Calculated properties

Compound & Space group & Theory & Result \\
\hline
Sr$_2$SCl$_2$ & C2/m & rVV10 & Voigt–Reuss–Hill shear modulus 12.72 GPa; Young's modulus (Voigt–Reuss–Hill average) 32.50 GPa; c$_{11}$ 60.27 GPa; c$_{12}$ 18.07 GPa; c$_{13}$ 14.26 GPa; c$_{33}$ 25.62 GPa \\
Bi$_2$Ni$_2$TiMg & I-42d & PET-OMat-S (machine-learned potential) & Voigt–Reuss–Hill shear modulus 46.89 GPa; Young's modulus (Voigt–Reuss–Hill average) 119.2 GPa; c$_{11}$ 152.0 GPa; c$_{12}$ 54.97 GPa; c$_{13}$ 53.55 GPa; c$_{33}$ 151.2 GPa \\
ordered HgS$_{0.4}$Se$_{0.6}$ & Cm & Stillinger-Weber (force field) & Voigt–Reuss–Hill shear modulus 20.75 GPa; Young's modulus (Voigt–Reuss–Hill average) 55.60 GPa; Γ-point frequency of the computational cell's topmost phonon branch 340.4 cm^-1; Hill-averaged Poisson ratio 0.340; longitudinal sound velocity v$_l$ (polycrystalline) 3.256 km s⁻¹; polycrystalline shear wave velocity 1.605 km s⁻¹ \\
ordered Mo$_{0.5}$W$_{0.5}$Fe$_3$Si$_2$ & I4/mmm & SevenNet-l3i5 (machine-learned potential) & Voigt–Reuss–Hill shear modulus 74.63 GPa; Young's modulus (Voigt–Reuss–Hill average) 200.2 GPa; Γ-point frequency of the computational cell's topmost phonon branch 366.6 cm^-1; mixing enthalpy with respect to P4/mmm WFe$_3$Si$_2$ and P4/mmm MoFe$_3$Si$_2$ 2.899 meV per atom; Hill-averaged Poisson ratio 0.341; longitudinal sound velocity v$_l$ (polycrystalline) 6.017 km s⁻¹ \\
Al$_3$Ga$_2$InP$_6$ & C2 & PET-OMAD-S (machine-learned potential) & Voigt–Reuss–Hill shear modulus 39.61 GPa; Young's modulus (Voigt–Reuss–Hill average) 101.7 GPa; Hill-averaged Poisson ratio 0.283; empirically estimated Vickers hardness 5.981 GPa; longitudinal sound velocity v$_l$ (polycrystalline) 6.187 km s⁻¹; polycrystalline shear wave velocity 3.402 km s⁻¹ \\
Pd$_2$RhFe$_3$ & Cmmm & MACE-MPA-0 (machine-learned potential) & Voigt–Reuss–Hill shear modulus 68.67 GPa; Young's modulus (Voigt–Reuss–Hill average) 181.4 GPa; Hill-averaged Poisson ratio 0.321; longitudinal sound velocity v$_l$ (polycrystalline) 5.199 km s⁻¹; polycrystalline shear wave velocity 2.671 km s⁻¹; Debye characteristic temperature from elastic data 370.4 K \\
Al$_4$CuNiWRu & Fmm2 & PET-OMat-S (machine-learned potential) & Voigt–Reuss–Hill shear modulus 72.15 GPa; Young's modulus (Voigt–Reuss–Hill average) 187.3 GPa; Γ-point frequency of the computational cell's topmost phonon branch 374.9 cm^-1; Hill-averaged Poisson ratio 0.298; longitudinal sound velocity v$_l$ (polycrystalline) 5.673 km s⁻¹; polycrystalline shear wave velocity 3.042 km s⁻¹ \\
Sr3Ir2Ga4 & C2/m & PET-OMat-S (machine-learned potential) & Voigt–Reuss–Hill shear modulus 21.86 GPa; Young's modulus (Voigt–Reuss–Hill average) 56.82 GPa; Hill-averaged Poisson ratio 0.300; longitudinal sound velocity v$_l$ (polycrystalline) 3.287 km s⁻¹; polycrystalline shear wave velocity 1.758 km s⁻¹; Debye characteristic temperature from elastic data 202.2 K \\